DFT results

(101) surface of α-cristobalite SiO$_{2}$ with 4.9 Q³ silanols/nm², band of the torsion of OH bonded to Si (mixed with the bend of OH bonded to In; one mode per cell) at the reacting site before the step In-O-H* + HfCl4 → In-O-HfCl3* + HCl (earlier: InMe3 binds at O-H and loses Me as CH4, then H2O replaces the grafted group's Me with OH, releasing CH4 (twice)), simulation cell of 1.6 nm² by r2SCAN+rVV10 (remark: less sure, as it couples to atoms that were held) => assigned motion's contribution to the vibrational band 54 %
amorphous InGaZnO4 with 6.9 OH per nm², band of the skeletal bend at N bonded to two C and Si (mixed with the skeletal bend at Si bonded to two C, N and O; one mode per cell) at the reacting site before the step O-H* + O-SiMe2(NMe2)* → (O)2SiMe2* + HNMe2 (earlier: SiMe2(NMe2)2 binds at O-H and loses NMe2 as HNMe2), 1.2 nm² cell by r2SCAN+rVV10 (remark: one small patch, and a learned potential made the glass) => assigned motion's contribution to the vibrational band 31 %
hydroxylated m-HfO$_{2}$($\bar{1}$11) surface (OH coverage: 2.3 nm⁻² terminal, 2.3 nm⁻² bridging), band of the antisymmetric Si-Cl stretch of Cl bonded to Hf and Si (mixed with the antisymmetric Hf-O stretch of O bonded to three Hf and Si; antisymmetric Hf-O stretch of OH bonded to two Hf; one mode per cell) at the reacting site after the step O-H* + SiCl4 → O-SiCl3* + HCl, simulation cell of 1.3 nm² by r2SCAN+rVV10 (remark: the product may have lower forms; less sure, as it couples to atoms that were held) => assigned motion's contribution to the vibrational band 39 %
Si(100)-(2×1), with one H on each dimer atom, band of the skeletal bend at CH bonded to two C and Ru (mixed with the antisymmetric Ru-C stretch of CH bonded to two C and Ru; the lower in wavenumber of 2 such; one mode per cell) at the reacting site after the step Si-H* + Ru(EtCp)(dmpd) → Si-Ru(EtCp)* + Hdmpd (dmpd = 2,4-dimethylpentadienyl), 1.2 nm² cell by r2SCAN+rVV10 (remark: the product may have lower forms) => assigned motion's contribution to the vibrational band 52 %